Computed values

Task: estimate the ωB97M-V/SMD//B3LYP-D4 result for the intermediate in the aqueous cleavage of the Sc-N bond of Sc(OH)2(H2O)-NHSc(OH)2(H2O) (a cluster model of ScN) by H3PO4 (3 further explicit waters, etchant at 1 mol/L, a path on which the metal first binds the new group; at this point: with the bond whole and a new group other than water on the metal).
Answer: WBI(Sc–N_leaving) 0.48, IAO-derived charge of the scandium center 1.36 e and intrinsic atomic orbital (IAO) charge of the departing nitrogen -1.01 e